Computed values

We ran rev-vdW-DF2 on CH3(ads) on clean Ir(111) (coverage 0.98 per nm², intact) and found that its shortest bond from adsorbate C to surface Ir is 2.12 angstrom.